Simulation summary

According to r²SCAN, orthorhombic ScPtSi (#62) has a lowest plasma frequency ωp along any direction of 3.02 eV, an ωp (maximum over directions) of 5.10 eV, an ωp,a of 3.11 eV, an ωp (E ∥ b) of 5.10 eV, a plasma frequency along the c axis of 3.02 eV and a root-mean-square Fermi speed ⟨v_F²⟩^(1/2) of 5.17 10⁵ m/s. According to r2SCAN+rVV10, Hg2SnSe2 (R-3m) has a lowest plasma frequency ωp along any direction of 4.56 eV, an ωp (maximum over directions) of 5.05 eV, an ωp,a of 5.05 eV, an ωp (E ∥ b) of 5.05 eV, a plasma frequency along the c axis of 4.56 eV and a root-mean-square Fermi speed ⟨v_F²⟩^(1/2) of 7.48 10⁵ m/s. At the r²SCAN level, cementite-type Pd3Si shows a lowest plasma frequency ωp along any direction of 2.50 eV, an ωp (maximum over directions) of 3.04 eV, an ωp,a of 2.50 eV, an ωp (E ∥ b) of 3.04 eV, a plasma frequency along the c axis of 2.55 eV and a root-mean-square Fermi speed ⟨v_F²⟩^(1/2) of 4.42 10⁵ m/s.